## monoclinic Ge1 N4 Si2 (Pm), biaxially strained by -1% in the (100) plane
RPBE results
electron band mass: 0.43 m0

## trigonal C8 Si7 Sn1 (P3m1)
DFT-PBEsol results
electron band mass: 0.37 m0

## rhombohedral Bi1 Na1 Se1 Te1 (R3m)
DFT-PBEsol results
electron band mass: 0.14 m0

## orthorhombic bromine(III) fluoride (BrF₃) (Cmc2₁), +3% strain along [001], no Poisson relaxation
DFT (LDA) results
electron band mass: 1.48 m0

## RbLiTa2O6 (Amm2), -3% biaxial strain in the (001) plane, other dimensions held
DFT-PBE results
electron band mass: 0.47 m0

## orthorhombic Cs2 I2 Ni3 P2 (Fmm2), biaxially strained by -1% in the (100) plane
DFT-PBEsol results
electron band mass: 0.75 m0

## orthorhombic O9 Pb3 Ti1 Zr2 (Amm2)
DFT-PBE results
remark: doubtful
electron band mass: 1.19 m0

## rhombohedral Hf1 O6 Sn1 Sr1 Zr1 (R3m), biaxially strained by -1.5% in the (0001) plane
DFT-PBE results
remark: doubtful
electron band mass: 0.86 m0

## monoclinic Au1 P2 Sb1 Se6 (C2)
r2SCAN+rVV10 results
electron band mass: 0.70 m0

## GeSb2Se2Te2, sheet, -1.5% biaxial strain in its plane
DFT-PBE results
electron band mass: 0.35 m0

## rhombohedral tungsten(IV) sulfide
PBE+D3(BJ) results
electron band mass: 0.53 m0

## trigonal Mg1 Se3 Te3 Zn5 (P3m1)
PBE+D3(BJ) results
electron band mass: 0.11 m0